## TiSn3SSe7 (Pm)
MGGAC results
remark: doubtful: so small a gap may close between the k-points
strong-absorption onset (α = 10 μm⁻¹): 1.396 eV
optical reflectance for 589 nm light: 27.69 %
RI at 589 nm: 3.044
589 nm extinction coefficient: 0.697
RI at 193 nm: 2.231
193 nm extinction coefficient: 2.168

## Kr (Fm-3m)
HLE16 results
strong-absorption onset (α = 10 μm⁻¹): 10.34 eV
optical reflectance for 589 nm light: 1.721 %
RI at 589 nm: 1.302
589 nm extinction coefficient: 0.000
RI at 193 nm: 1.357
193 nm extinction coefficient: 0.000
experiment: Kr (solid, Fm-3m): refractive index 1.367 (at 589 nm, 67 K)

## BaZrO3 (I4/mcm), +2.25% shear strain between [100] and [001]
GW (G0W0 from r²SCAN) results
strong-absorption onset (α = 10 μm⁻¹): 5.536 eV
optical reflectance for 589 nm light: 13.05 %
RI at 589 nm: 2.131
589 nm extinction coefficient: 0.000
RI at 193 nm: 2.774
193 nm extinction coefficient: 0.543

## Zn2Cd2S3Se (Pmm2)
HSE06 hybrid DFT results
strong-absorption onset (α = 10 μm⁻¹): 3.880 eV
optical reflectance for 589 nm light: 17.04 %
RI at 589 nm: 2.406
589 nm extinction coefficient: 0.001
RI at 193 nm: 2.848
193 nm extinction coefficient: 1.265

## In2PbZrO6 (R3)
DFT (PBEsol) results
strong-absorption onset (α = 10 μm⁻¹): 2.839 eV
optical reflectance for 589 nm light: 19.60 %
RI at 589 nm: 2.589
589 nm extinction coefficient: 0.000
RI at 193 nm: 1.703
193 nm extinction coefficient: 1.523

## AgAlSe2 (P-4m2), +3% biaxial strain parallel to (001)
r2SCAN meta-GGA results
strong-absorption onset (α = 10 μm⁻¹): 2.958 eV
optical reflectance for 589 nm light: 21.48 %
RI at 589 nm: 2.715
589 nm extinction coefficient: 0.169
RI at 193 nm: 2.255
193 nm extinction coefficient: 1.877
experiment: unstrained AgAlSe2 (chalcopyrite, I-42d): refractive index 2.47

## CFN (I4mm), at 2 GPa
DD-PBE0 results
strong-absorption onset (α = 10 μm⁻¹): 11.54 eV
optical reflectance for 589 nm light: 3.331 %
RI at 589 nm: 1.447
589 nm extinction coefficient: 0.000
RI at 193 nm: 1.519
193 nm extinction coefficient: 0.000

## KBiZr2O6 (R3)
HSE06 hybrid DFT results
strong-absorption onset (α = 10 μm⁻¹): 5.244 eV
optical reflectance for 589 nm light: 12.28 %
RI at 589 nm: 2.079
589 nm extinction coefficient: 0.000
RI at 193 nm: 2.788
193 nm extinction coefficient: 1.013

## ordered ZnSe0.5S0.5 (Pmc2_1)
DFT (PBEsol) results
strong-absorption onset (α = 10 μm⁻¹): 3.278 eV
optical reflectance for 589 nm light: 23.39 %
RI at 589 nm: 2.865
589 nm extinction coefficient: 0.146
RI at 193 nm: 2.562
193 nm extinction coefficient: 2.191

## Na2ScBiSe2S2 (P2/m), +1.5% biaxial strain parallel to (001)
DFT (PBEsol) results
strong-absorption onset (α = 10 μm⁻¹): 2.264 eV
optical reflectance for 589 nm light: 35.50 %
RI at 589 nm: 3.940
589 nm extinction coefficient: 0.172
RI at 193 nm: 1.129
193 nm extinction coefficient: 1.346

## In2GaAlN4 (Amm2), uniaxial strain ∥ [100]: +1%, transverse dimensions constant
HSE06 hybrid DFT results
strong-absorption onset (α = 10 μm⁻¹): 3.527 eV
optical reflectance for 589 nm light: 18.81 %
RI at 589 nm: 2.521
589 nm extinction coefficient: 0.152
RI at 193 nm: 2.663
193 nm extinction coefficient: 0.856

## FrKGaAgCl6 (F-43m)
DFT (PBEsol) results
strong-absorption onset (α = 10 μm⁻¹): 2.926 eV
optical reflectance for 589 nm light: 14.74 %
RI at 589 nm: 2.230
589 nm extinction coefficient: 0.169
RI at 193 nm: 2.104
193 nm extinction coefficient: 0.619

## BaCdGeS4 (P2_1/m)
DSH results
strong-absorption onset (α = 10 μm⁻¹): 4.704 eV
optical reflectance for 589 nm light: 15.33 %
RI at 589 nm: 2.287
589 nm extinction coefficient: 0.000
RI at 193 nm: 3.112
193 nm extinction coefficient: 1.355

## CsAgCdS2 (I-4m2)
evGW0@r²SCAN results
strong-absorption onset (α = 10 μm⁻¹): 3.488 eV
optical reflectance for 589 nm light: 16.21 %
RI at 589 nm: 2.348
589 nm extinction coefficient: 0.000
RI at 193 nm: 2.424
193 nm extinction coefficient: 1.125

## Sc2InGa2N5 (I4mm)
DFT (PBEsol) results
strong-absorption onset (α = 10 μm⁻¹): 2.821 eV
optical reflectance for 589 nm light: 29.39 %
RI at 589 nm: 3.340
589 nm extinction coefficient: 0.291
RI at 193 nm: 2.236
193 nm extinction coefficient: 1.873

## B20 RuGe (P213), +1.5% uniaxial strain along [001]
HSE06 hybrid DFT results
remark: doubtful
strong-absorption onset (α = 10 μm⁻¹): 0.652 eV
optical reflectance for 589 nm light: 50.14 %
RI at 589 nm: 4.831
589 nm extinction coefficient: 2.180
RI at 193 nm: 2.694
193 nm extinction coefficient: 2.711